Computed values

cubic Pb₃Te₄Zn (No. 215) by HSE06 hybrid DFT (remark: doubtful: the cell and its end members may not have kept one structure) => ΔE_mix vs. F4̄3m ZnTe and F4̄3m PbTe 51.32 meV/atom
tetragonal PbTe₂Zn (No. 115) by GGA-PBEsol (remark: doubtful: the cell and its end members may not have kept one structure) => ΔE_mix vs. F4̄3m ZnTe and F4̄3m PbTe 65.58 meV/atom